First-principles data

At the DD-r2SCAN level, the complex formed by a substitutional nitrogen impurity at the oxygen site and interstitial hydrogen in quartz-type GeO₂ (in its lowest form at each charge) (remark: not checked against measurements) shows an ε(+/0) − E_v of 2.68 eV, a pressure coefficient of the energy separation from the VBM up to the (+1/0) level of 16 meV/GPa and a rate of change with pressure of E_C − E_T for the (+1/0) level of 32 meV/GPa.
At the r2SCAN level, Au on Si's site next to N on Si's site in diamond cubic Si [Fd-3m] (in its lowest form at each charge) (remark: the spin is unsure) shows an ε(+/0) − E_v of 0.04 eV, a pressure coefficient of the energy separation from the VBM up to the (+1/0) level of 1 meV/GPa and a rate of change with pressure of E_C − E_T for the (+1/0) level of -19 meV/GPa.